* Mn₃Fe₃Sn₂ (P-6m2, No. 187): PBE net magnetization 1.38 μB/atom